Simulation summary

Formula & System & Functional & Remark & Result \\
\hline
O dangling bond (backed by one Si) with F in place of the O near the interface of SiO2 on Si(001) (model 3) & 5.4 Å into the amorphous SiO2 from interface 1 & DFT-r2SCAN & one site in one model; not checked against measurements & passivation reaction energy (negative if exothermic) exchanging atoms with F2 molecules and O2 molecules (Fermi level at mid-gap of Si) -3.00 eV \\
O dangling bond (backed by two Al) with F in place of the O near the interface of amorphous Al2O3 on monolayer MoS2 & 2.0 Å into the amorphous Al2O3 from interface 2 & HISS & one site in one model; not checked against measurements & passivation reaction energy (negative if exothermic) exchanging atoms with F2 molecules and O2 molecules (Fermi level at mid-gap of monolayer MoS2) -3.07 eV \\